Calculated properties

At the r²SCAN ΔSCF on r²SCAN+rVV10 geometries level, a C atom (bonded to 2 H, C and Zn, and to Mo of the surface) of intact adsorbed ZnEt2 on adsorbate-free Mo(110) (coverage 0.89 per nm²) (remark: its lab check passed, but had no case like this; at best metastable, as a reacted form is lower) shows a C 1s BE (vs. EF, one-point calibration to experiment) of 283.78 eV.
According to CCSD(T)//ωB97X-D3(BJ), the gas-phase silylation Al(C2H5)3 + SiH4 → Al(C2H5)2(SiH3) + C2H6 (remark: not checked against measurements) has a ΔH‡(298 K) relative to separated reactants on the singlet surface of 122.2 kJ/mol.
At the r²SCAN+rVV10//rev-vdW-DF2 level, AlF* on Ru(0001) (remark: the same calculation in rev-vdW-DF2 missed its lab check on binding energies) shows a free energy of adsorption with harmonic vibrational contributions at 200 °C and 10 Pa of -2.27 eV, a free energy of adsorption with harmonic vibrational contributions at 300 °C and 10 Pa of -2.04 eV and a free energy of adsorption with harmonic vibrational contributions at 400 °C and 10 Pa of -1.82 eV.
According to r²SCAN+rVV10, a surface Ti atom (bonded to 7 Si, and to O of the adsorbate; 0.1 Å above the adsorbate-free surface's top heavy atom; one of 2 alike) beside intact adsorbed RuO4 on bare C54-TiSi2(001) (coverage 0.64 per nm²) (remark: the thin slab distorts; the surface is metastable, as it has a lower form; partly dissociated, with a bond stretched by over 18%; at best metastable, as a reacted form is lower; a bond of the surface opens) has a distance from Ti to its nearest bonded Si neighbour of 2.60 angstrom, a longest Ti-Si bond distance of 2.95 angstrom and a bond length between surface Ti and adsorbate O of 1.77 angstrom.
According to DD-PBE0 on HSE06 geometries, the N_O defect in monoclinic zirconium dioxide (P21/c) (charge +2, spin 1/2, on the O site with 3 Zr at a mean 2.09 Å, about C1 symmetry, nucleus: Zr with 7 O at 2.07 to 2.30 Å, 3.13 Å from the atom with the most spin) (remark: the isotropic part is numerically unsure by about 3 MHz; the isotropic part lacks core polarization) has an a_iso(⁹¹Zr) of -13.4 MHz.
At the rev-vdW-DF2 level, splitting of Si3H8* into SiH3SiH2* + SiH3* on the mixed cobalt/silicon-terminated CoSi(100) surface (remark: it probably has a faster way to split) shows a d(Si–Si) at the saddle point for the bond being cleaved of 3.63 angstrom, an abs(ν_imag) at the TS, rigid slab of 125 cm⁻¹, a Q_ads^TS (Bader, net) of 0.16 e and a ZPE correction to Ea,fwd of -0.01 eV.
At the HSE06-D3(BJ)//r²SCAN+rVV10 level, the reaction Zr* + F* + SiH4(g) → ZrH* + SiH3F(g) at a top Zr atom (originally bonded to 6 F) on beta-ZrF4 (100) (1.54 nm² cell) (remark: not checked against measurements) shows a ΔE_rxn for the ligand-uptake step of 1.09 eV.
According to r²SCAN-D4/SMD//B3LYP-D4 with no outer waters, the reaction [Ni(H2PO4)(H2O)5]⁺ + H2PO4⁻ ⇌ [Ni(H2PO4)2(H2O)4] + H2O in water (ligand, in any protonation state: phosphate) (remark: the same calculation in ωB97M-V/SMD missed its lab check; the method's mean absolute error on like measurements is 8.8 log units) has a log stability constant (log₁₀ K) at 25 °C of 7.1.
At the HSE06 level, interstitial H near the interface of SiO2 on the polar faces of 4H-SiC (1.1 Å into the amorphous SiO2 from interface 2, the C face, (000-1), of 4H-SiC against SiO2, bonded to 1 O at charge +1, bonded to 1 O at charge -1, Fermi level at the VBM of 4H-SiC, against H2 molecules) (remark: one site in one model; its depth differs with its charge; not checked against measurements) shows a formation energy of the defect with charge q = +1 of -1.17 eV.
At the HSE06 level, O on N's site in a stack of amorphous Ta2O5 between TiN(001) electrodes with 5.2 more O per nm² (in the electrode's outer plane at interface 1, at a site bonded to 5 Ti, 8.6×10¹³ per cm²) (remark: one site in one model; only its sign was checked against measurements) shows a change in the barrier to electrons at the gate electrode (positive when the effective work function goes up) of 0.00 eV.
According to r²SCAN+rVV10, a free-standing (100) film of 6 cation layers cut from antipolar orthorhombic (Pbca) Hf0.5Zr0.5O2 (indexed on a 10.0 × 5.2 × 5.1 Å cell, Hf and Zr in alternate planes, with 2 × (O replaced by NH) on each face per 27 Å² cell) (remark: not checked against measurements) has a surface energy γ (mean of both faces, relative to the crystal and free NH3 and H2O at 0 K) of 3.33 J m⁻², a relative energy (references: monoclinic P21/c bulk, free NH3 and free H2O, 0 K) of 939.9 meV per cation, a parent bulk phase energy with the monoclinic (P21/c) bulk set to zero of 21.6 meV per cation and a surface functionalization energy per O replaced by NH (from the bare film, reactant NH3, byproduct H2O, negative if downhill) of 0.906 eV.
According to transition-state theory on HSE06-D3(BJ)//r²SCAN+rVV10, the reaction C (adatom) + Si (top layer) → C (top layer) + Si (adatom) (an adatom's exchange into the top layer) on clean Si0.5Ge0.5(001)-(2×1) surface, pseudomorphically strained to Si (−2.0% strain) (2.36 nm² cell) (remark: not checked against measurements; one random arrangement of the alloy) has a log10 k (k in s⁻¹) at 400 °C of 5.7, a log10 k (k in s⁻¹) at 600 °C of 7.4, a log10 k (k in s⁻¹) at 800 °C of 8.5 and a log10 k (k in s⁻¹) at 1000 °C of 9.2.
At the r²SCAN+rVV10 level, P42/nmc tetragonal HfO2, Sc on 6.25% of cation sites, compensating O vacancies on 1.56% of O sites (clamped to the polar phase's (111) plane at +3% biaxial strain, in its own lowest orientation, one quasi-random Hf30Sc2O63 cell) (remark: the tetragonal cell is distorted, and is tetragonal only on average) shows a mean qB(Sc) of 2.11 e, a mean qB(Hf) of 2.73 e and a mean qB(O) of -1.37 e.
According to ωB97M-V//ωB97X-D3(BJ), the gas-phase dissociative ionization e⁻ + CoHCl → CoH + Cl⁺ + 2 e⁻ (remark: not checked against measurements) has a thermodynamic threshold energy at 0 K of 16.91 eV.
At the PW6B95-D3(BJ)//ωB97X-D3(BJ) level, the silylation channel of the gas-phase WCl5 + SiH4 reaction leading to W(SiH3)Cl4 + HCl (remark: not checked against measurements; strong spin-orbit coupling is left out) shows a 298 K activation enthalpy for the doublet channel measured from the separated-reactant asymptote of 101.1 kJ/mol.
According to r2SCAN, an O atom (bonded to 1 In, 1 Ga and 2 Zn; 3.40 Å from the defect) at an O vacancy holding one H (charge +1; as H on metal; the missing O was bonded to 2 In and 2 Zn; nearest metals In at 2.0 Å, Zn at 2.2 Å, Zn at 2.2 Å, In at 2.6 Å and Zn at 3.2 Å) in amorphous InGaZnO4 (remark: such values missed their lab check; a learned potential made the glass) has a ¹⁷O quadrupolar coupling constant C_Q of -3.08 MHz and an EFG tensor asymmetry of 0.36.
According to PBEsol, the Ti vacancy on Al-terminated L10 TiAl(111) (ideal cut, lowest-energy termination) (remark: the same calculation in r2SCAN missed its lab check on pure metals' adatoms; its lowest form is 2 × Al vacancy plus Al on Ti's site plus Al adatom; uses lower magnetic states in which it wasn't relaxed; this ideal face wouldn't be stable in equilibrium) has a migration barrier parallel to [1-10] of 2.26 eV, a TS energy along [1-10] relative to the unreconstructed defect of 1.32 eV, a migration barrier perpendicular to [1-10] of 2.26 eV and a saddle-point energy for hopping across [1-10], referenced to the unreconstructed defect of 1.32 eV.
At the r2SCAN level, an extra cobalt atom in fluorosilicate glass (SiOF) with F content of 7% (charge -1, Fermi level at mid-gap, mean over cells' lowest sites) (remark: not checked against measurements; the glass is a bond-switching model) shows a dissolution energy relative to bulk Co of 5.06 eV and a formation energy with μ_Co set to the energy of an isolated Co atom of 0.43 eV.
According to optB88-vdW//rev-vdW-DF2, an adlayer of NH2 on Si-terminated tetragonal MoSi2(112) (1.24 nm² cell) (remark: not checked against measurements; the surface itself rearranges) has a mean reaction energy per adsorbate for forming the adlayer from NH3(g) and H2(g), at 4.8 nm⁻² of -0.92 eV, a mean reaction energy per adsorbate for forming the adlayer from NH3(g) and H2(g), at 6.5 nm⁻² of -0.87 eV, a mean reaction energy per adsorbate for forming the adlayer from NH3(g) and H2(g), at 8.1 nm⁻² of -0.81 eV, a mean reaction energy per adsorbate for forming the adlayer from NH3(g) and H2(g), at 9.7 nm⁻² of -0.72 eV, a mean reaction energy per adsorbate for forming the adlayer from NH3(g) and H2(g), at 12.9 nm⁻² of -0.55 eV and a mean reaction energy per adsorbate for forming the adlayer from NH3(g) and H2(g), at 13.7 nm⁻² of -0.48 eV.
According to TASK on r²SCAN geometries, boron-doped SiGe (F-43m) with a dopant concentration of 7.3×10²⁰ atoms/cm³ (3.12% of the silicon replaced) (ordered alloy, periodic array of neutral dopants, at the undoped r2SCAN lattice, no spin-orbit coupling) (remark: the same calculation in HSE06 missed its lab check) has a calculated doping-induced band gap change between the host-like band edges of -0.019 eV.
According to detailed balance with unit sticking on r²SCAN+rVV10//rev-vdW-DF2, AlH2(dmap) adsorbed on Al-terminated θ-CuAl2(001) (dmap: 1-dimethylamino-2-propoxide) (remark: the same calculation in rev-vdW-DF2 missed its lab check on binding energies) has a log10 of the desorption rate constant in s⁻¹ at 200 °C of -7.2, a log10 of the desorption rate constant in s⁻¹ at 300 °C of -2.6 and a log10 of the desorption rate constant in s⁻¹ at 400 °C of 0.5.
At the rev-vdW-DF2//r²SCAN+rVV10 level, SiMe3(NHSiMe3) adsorbed on 4H-SiC(0001), with one H on each top Si atom (coverage 0.64 per nm², intact) (remark: not checked against measurements) shows an Ead (negative values indicate attraction to the surface) of -0.40 eV.
At the PBE0-D3(BJ)//ωB97X-D3(BJ) level, the gas-phase dissociative ionization e⁻ + SnCl3(OPh) → SnCl3 + OPh⁺ + 2 e⁻ (remark: not checked against measurements) shows a thermodynamic threshold energy at 0 K of 10.88 eV.
At the HISS level, Pt on Ge's site in diamond-cubic Ge (Fd-3m) (net spin 0 μB at charge 0 and 1 μB at charge -1) (remark: the spin is unsure; such values missed their lab check) shows a vertical photoluminescence energy for electron capture at charge 0 of 0.34 eV, a vertical optical ionization energy, electron to the conduction band, initial charge state -1 of 0.64 eV, a vertical luminescence energy for valence-band hole capture, initial defect charge -1 of 0.42 eV and a vertical absorption energy for exciting a valence band electron to the defect at charge 0 of 0.72 eV.
At the r²SCAN+rVV10 level, the reaction SiH3CH3(g) → SiH3* + CH3* (dissociative adsorption; SiH3 goes to the Si rest atom and CH3 to the Si adatom) at an adatom and the nearest rest atom (bare Si and bare Si) on clean Si(111)-2×2 with adatoms (1.54 nm² cell) (remark: this method missed its lab check on barriers) shows an activation energy from the adsorbed state of 1.17 eV, a relative energy of the TS (separated reactants = 0) of 0.83 eV, an Ea,rev of 2.86 eV and an effective barrier (largest climb from any state to a later one along the reaction path) of 1.17 eV.
According to B2GP-PLYP-D3(BJ)//ωB97X-D3(BJ), the gas-phase dissociation CoCp(CO)(NH3) → CoCp(CO) + NH3 (remark: not checked against measurements; the double hybrid and the other functionals disagree; a ground state's spin is unsure; spin-contaminated) has a bond cleavage energy at 0 K of -0.16 eV.
According to PBEsol + defect scattering theory, the Mg_Ir defect in iridium (Fm-3m) (remark: spin-orbit coupling would change it) has a dρ_0/dc (c → 0) of 3.80 μΩ cm per at.%.
According to r²SCAN+rVV10, polar orthorhombic (Pca21) Hf0.5Zr0.5O2 with Ce on 6.25% of the cation sites (clamped to the polar phase's (001) plane at -1% biaxial strain, in its own lowest orientation, one quasi-random Hf15Zr15Ce2O64 cell) has a mean qB(Ce) of 2.41 e, a mean qB(Hf) of 2.73 e, a mean qB(Zr) of 2.69 e and a mean qB(O) of -1.34 e.
At the r2SCAN level, an O vacancy in a stack of orthorhombic Hf0.5Zr0.5O2 between W(001) electrodes (6.5 Å from the electrode's outer plane at interface 2, in the orthorhombic Hf0.5Zr0.5O2, at a site bonded to 2 Hf + 1 Zr, 7.5×10¹³ per cm²) (remark: one site in one model; includes a wider rearrangement of the stack; not checked against measurements) shows a formation energy with EF at the electrode Fermi level, relative to O2 molecules of 5.87 eV, a reaction energy for O scavenging from this site by the electrode, interstitial incorporation in its interior (negative = exothermic) of 5.48 eV and an energy change on moving this site's O atom to the closer interface (negative if energetically favorable) of 0.87 eV.
At the PBEsol (partly with r²SCAN force constants) + T-matrix and Boltzmann transport level, aluminum-site bismuth in α-alumina (R-3c, #167) (charge state 0, defect concentration 1×10²⁰ cm⁻³, orientational average) (remark: the same calculation in r2SCAN missed its lab check; may not be converged in the phonon mesh) shows a κL reduction at 300 K of 37 % and an added lattice thermal resistivity Δ(1/κL) at 300 K of 16 m K/kW.
At the r²SCAN + T-matrix and Boltzmann transport level, Pd on Si's site in zinc-blende GeSi (F-43m) (ordered model, neutral, 1e20 defects/cm³) (remark: this method missed its lab check; rough, as its electronic state depends on the k-points; the real, disordered material conducts heat much less well; rough, as an atom is too loosely held to be harmonic) shows an average defect scattering rate of 0.5 THz phonons from mass contrast alone of 0.012 ns⁻¹, an average defect scattering rate of 1 THz phonons from mass contrast alone of 0.22 ns⁻¹, an average defect scattering rate of 1.5 THz phonons from mass contrast alone of 1.6 ns⁻¹, an average defect scattering rate of 2 THz phonons from mass contrast alone of 11 ns⁻¹, an average defect scattering rate of 3 THz phonons from mass contrast alone of 47 ns⁻¹ and an average defect scattering rate of 4 THz phonons from mass contrast alone of 22 ns⁻¹.
At the r2SCAN level, an O atom (bonded to 1 In and 3 Zn; 3.34 Å from the defect) at an O vacancy holding one H (charge -1; as H on metal; the missing O was bonded to 3 In and 1 Zn; nearest metals Zn at 1.8 Å, In at 1.8 Å, In at 2.2 Å, Zn at 2.9 Å and In at 3.2 Å) in amorphous In-Zn oxide (In:Zn = 2:1) (remark: such values missed their lab check; a learned potential made the glass; it may ionize in a larger cell; metals trap two of the electrons, and in HSE06 such forms are almost never as stable as charge +1) shows a ¹⁷O quadrupolar coupling constant C_Q of 1.42 MHz and an EFG tensor asymmetry of 0.20.